Computed values

We ran r2SCAN+rVV10 on hexagonal Ti(10-11) on cubic LiBr(100) and found that its shortest film–substrate distance is 2.76 angstrom and its interface dipole Δ is 1.67 eV.
We ran r2SCAN+rVV10 on hexagonal Ru(0001) on hexagonal Si3N4(10-10) and found that its shortest film–substrate distance is 2.10 angstrom and its interface dipole Δ is -0.252 eV.
We ran r2SCAN+rVV10 on hexagonal AuSn(10-11) on cubic NaBr(100) and found that its shortest film–substrate distance is 2.78 angstrom and its interface dipole Δ is 0.779 eV.
When trigonal HfTe2(0001) on zinc-blende BeTe(111)B, fit 2 is calculated with r2SCAN+rVV10, the shortest film–substrate distance is 2.43 angstrom and the interface dipole Δ is -0.782 eV.